Simulation summary

When subsurface interstitial B under the Cu(110) surface (1.8 B atoms/nm², most stable site up to 2.15 Å deep) is calculated with rev-vdW-DF2 (remark: a host atom moved far off its site), the vertical position of B above the clean surface's outermost atoms is -0.48 Å, the distance from the boron atom to its nearest copper neighbor is 1.97 Å and the net Bader charge of B is -0.16 e.

We ran rev-vdW-DF2//r²SCAN+rVV10 on the etch step (*Si)2(*SiH)Si• + NF3(g) → (*Si)2(*SiH)SiF + NF2(g) (the dangling bond taking F from NF3) on H-terminated Si(100)-(2×1) (one H per dimer atom) (simulation box with 1.18 nm² in-plane area) (remark: r2SCAN+rVV10 missed its lab check on barriers; semilocal DFT tends to lower or remove radicals' barriers) and found that its barrier height ΔE‡ above the adsorbed pre-reaction complex is 0.02 eV, its relative TS energy (separated reactants = 0) is -0.12 eV, its transition-state energy relative to the adsorbed products is 3.04 eV and its overall energy barrier (largest increase from any state to a subsequent one, including desorption) is 0.13 eV.

When the step running along the [1-10] direction on the (110) facet of cubic Rh [#225] (no reconstruction, monolayer-high, from the (5 5 -1) vicinal surface with 9.4 Å wide terraces) is calculated with RPBE on rescaled PBEsol geometries (remark: rough, as it depends on the slab's thickness; such dipoles came out smaller than the few measured ones), the electric dipole moment of one repeat length of step (positive for work function change ΔΦ < 0) is -0.062 D.

We ran PBEsol on HSE06 geometries on an Y vacancy paired with a N atom occupying an O lattice site in cubic Y$_{2}$O$_{3}$ (charge +1, spin 1/2, on the Y site with 6 O at a mean 2.28 Å, about C1 symmetry, nucleus: O with 4 Y at 2.23 to 2.33 Å, 3.14 Å from the atom with the most spin) and found that its isotropic hyperfine parameter a for ¹⁷O is -1.96 MHz, its anisotropic ¹⁷O hyperfine coupling constant b (A∥ = a + 2b) is -1.23 MHz, its ¹⁷O C$_{Q}$ is -0.61 MHz and its ∫(ρ↑ − ρ↓) dV over the atom's Voronoi cell is 0.009 electrons.